formula	symmetry	case	functional	remark	result
isolated neutral He–Mg diatomic system	-	lowest electronic state found, unrestricted calculation	scalar-relativistic Hartree-Fock	unlike r2SCAN's	net number of unpaired spins (0.5 Å apart) 2
gas-phase dissociative ionization e⁻ + RhCp(CO)(N2) → Rh(CO)(N2) + Cp⁺ + 2 e⁻	-	-	PBE0-D3(BJ)//ωB97X-D3(BJ)	not checked against measurements	thermochemical threshold energy at 0 K 11.44 eV
RuAl	Pm-3m	Al vacancy	r²SCAN	-	relaxation volume (108-site supercell) -4.8 Å³
dipolar dissociation (DD) channel e⁻ + CoOF2 → F⁻ + [CoOF]⁺ + e⁻ (gas phase)	-	-	ωB97M-V//ωB97X-D3(BJ)	not checked against measurements; unsure, as CCSD(T) disagrees; a ground state's spin is unsure; spin-contaminated	thermochemical threshold energy at 0 K 10.63 eV
dissociative attachment of a free electron to VI4 (gas phase, products VI3⁻ and I)	-	-	ωB97M-V//ωB97X-D3(BJ)	not checked against measurements; unsure, as CCSD(T) disagrees	thermochemical threshold energy at 0 K -2.28 eV
wurtzite gallium mononitride	-	Fe_Ga-H_i complex, charge +1, spin 5/2, about C3v symmetry, nucleus: N with 4 Ga at 2.01 to 2.08 Å and 1 Fe at 2.21 Å, 2.21 Å from the atom with the most spin	r²SCAN on HSE06 geometries	in a test radical the isotropic part was over 25% off the all-electron value	isotropic ¹⁴N hyperfine coupling a 7.43 MHz; axial ¹⁴N hyperfine coupling b (A∥ = a + 2b) 1.01 MHz
amorphous SiO2 surface with an OH density of 4.1 nm⁻²	-	HCOOH adsorbed, surface cell area 1.45 nm²	ωB97M-V//r²SCAN+rVV10	not checked against measurements; one patch of a glass that a learned potential made; the slab has a lower form	molecular adsorption energy (negative if bound) -0.86 eV
wurtzite AlN:Si with 6.25% cation-site substitution and 2.08% of cation sites vacant for charge compensation	-	(0001)-oriented film at +2% biaxial strain, single Al44Si3N48 special quasirandom structure	r²SCAN+rVV10	-	mean Born effective charge of Al (perpendicular to c) 2.55 e; mean Born effective charge of Al (along c) 2.72 e; mean Born effective charge of Si (perpendicular to c) 3.09 e; mean Born effective charge of Si (along c) 3.16 e; mean Born effective charge of N (perpendicular to c) -2.53 e; mean Born effective charge of N (along c) -2.69 e
hydroxylated ZrO2(-111) in the monoclinic phase, with 4.5 bridging OH/nm²	-	reaction MoCl5 → MoCl4* + Cl* at a full inhibitor layer of trimethoxy(propyl)silane (bound by Si(nPr)(OMe)3 + H* → SiC5H13O2* + CH4O; 2.3 per nm²), in-plane cell area 1.33 nm², pressure of the gas 10 Pa	transition-state theory on HSE06-D3(BJ)//r²SCAN+rVV10	not checked against measurements; a higher saddle may lie on the way; from a constrained structure, not a true saddle; with estimated vibrations	Arrhenius activation energy of the reaction from the adsorbed state (400 °C) 2.77 eV; log10 of the rate constant of the reaction from the adsorbed state in s⁻¹ (400 °C) -8.4; log10 of the reaction probability per collision (400 °C) -21.1
gas-phase reaction HfCl3I → HfCl3 + I	-	-	a collision-limit estimate on CCSD(T)//PBE0-D3(BJ)	not checked against measurements	log10 of an upper bound on the high-pressure rate constant in s⁻¹ (200 °C) -22.7; log10 of an upper bound on the high-pressure rate constant in s⁻¹ (300 °C) -15.8; log10 of an upper bound on the high-pressure rate constant in s⁻¹ (400 °C) -11.1
substitutional Sb on Si sites at the (131) twin boundary of C54-TiSi2	-	area per solute 0.73 nm², axis convention a < b < c	r²SCAN	not checked against measurements	Rice-Wang change in the work of separation per solute atom (negative if embrittling) (solute at its most stable site on either fracture surface) -1.74 eV; change in the work of separation per area (solute at its most stable site on either fracture surface) -0.38 J/m²; free-surface segregation energy from a substitutional site in bulk TiSi2 (negative if bound) (solute at its most stable site on either fracture surface) -1.73 eV
HfO2(-111) (monoclinic, hydroxylated, 2.3 terminal OH nm⁻² + 2.3 bridging OH nm⁻²)	-	surface O atom (bonded to 3 Hf, and to W of the adsorbate; 1.1 Å below the adsorbate-free surface's top heavy atom) beside intact adsorbed WF6, adsorbate coverage of 0.76 per nm²	PBEsol ΔSCF on r²SCAN+rVV10 geometries	its lab check passed, but had no case like this	core-level O 1s binding energy (from the vacuum level of the adsorbate-free surface, calibrated to one measured line) 536.11 eV; core-level O 1s binding-energy shift (relative to the substrate's own line) 0.76 eV